DFT results

At the vdW-DF-cx level, AlCaAs [P3m1] shows a density of states within about 0.4 eV of the Fermi energy of 0.108 states/eV per atom.